DFT results

## Sn₆SiS₆O₂ in #44
r²SCAN+rVV10 results
electron effective mass m*: 0.49 m0

## Ag2SiTe3 in Cmc21
r2SCAN results
electron effective mass m*: 0.13 m0

## CsScO₂ in #129
r²SCAN-L results
electron effective mass m*: 1.09 m0

## Al3PAs2 in Imm2
rSCAN results
remark: doubtful
electron effective mass m*: 0.32 m0

## Al₂S₂Se in #44
PBEsol results
electron effective mass m*: 0.38 m0

## MgZn4Te5 in I-4m2
SCAN results
electron effective mass m*: 0.12 m0

## MgBe₃S₂Te₂ in #160
r2SCAN results
electron effective mass m*: 0.39 m0

## Al4NP3 in Cm
r²SCAN+SOC results
electron effective mass m*: 0.36 m0

## SrAl₂C₂ in #164
r2SCAN results
electron effective mass m*: 0.36 m0

## YSi₂NbO₈ in #119
r2SCAN results
remark: doubtful
electron effective mass m*: 2.42 m0

## ScBiO₄ in #65
LDA results
remark: doubtful: the gap is so narrow that the bands may be inverted
electron effective mass m*: 0.21 m0

## Ca₂MgTeS₂ in #15
r2SCAN results
electron effective mass m*: 0.44 m0